Computed values

1. Ge3P4(100) [P-43m, no. 215]: the study of adsorption in HSE06 (starting from r2SCAN's structures) (remark: at this coverage) adsorption energy E_ads of C at the HSE06 level 4.85 eV